r²SCAN predicts that a Ga atom (neighbours O at 1.86, 1.89 and 1.92 Å; nearest metal Ga at 2.82 Å; 3.09 Å from the defect) with the most spin in its sphere at an O vacancy holding one H (charge 0; as H on metal; the missing O was bonded to 3 Ga; nearest metals Ga at 1.8 Å, Ga at 2.3 Å, Ga at 2.8 Å, Ga at 3.1 Å and Ga at 3.6 Å) in am-Ga2O3 (remark: not checked against measurements; a learned potential made the glass; this method's Ga and In couplings were 30 to 70% too small in two measured radicals; the isotropic part lacks core polarization; this form is never the stable one in HSE06) has a ⁶⁹Ga isotropic hyperfine coupling constant of 3753 MHz, a principal value of A(⁶⁹Ga) with the smallest magnitude of 3680 MHz, an intermediate-magnitude principal component of the gallium-69 hyperfine interaction of 3683 MHz and a ⁶⁹Ga hyperfine principal value (largest in magnitude) of 3897 MHz.